Simulation summary

rev-vdW-DF2 run on V grown pseudomorphically on TiN(111), with O filling all sites of the next N layer (remark: the same calculation in r2SCAN+rVV10 missed its lab check on wetting; a layer relaxed to another structure in this method; an idealized termination) finished: energy cost per atom of growing monolayer 2 from strain-free bulk metal = -0.22 eV, energy cost per atom of growing monolayer 3 from strain-free bulk metal = 0.26 eV
PBEsol run on pseudomorphic Ru on Ni(100) (remark: the same calculation in r2SCAN+rVV10 missed its lab check on wetting; the program warned about an electronic state) finished: energy cost per atom of growing monolayer 2 from strain-free bulk metal = 0.69 eV, energy cost per atom of growing monolayer 3 from strain-free bulk metal = 0.49 eV, overlayer-to-subsurface energy difference per atom, E_sub − E_surf, for the first ML capped by one substrate layer = -0.07 eV
PBEsol run on Co grown pseudomorphically on Ag(110) (remark: the same calculation in r2SCAN+rVV10 missed its lab check on wetting; two layers have merged into one denser, buckled layer) finished: energy cost per atom of growing monolayer 2 from strain-free bulk metal = 0.55 eV, energy cost per atom of growing monolayer 3 from strain-free bulk metal = -0.10 eV
PBEsol run on Cu grown pseudomorphically on Au(110) (remark: the same calculation in r2SCAN+rVV10 missed its lab check on wetting; two layers have merged into one denser, buckled layer; a form with a torn or sheared substrate is lower) finished: energy cost per atom of growing monolayer 2 from strain-free bulk metal = 0.48 eV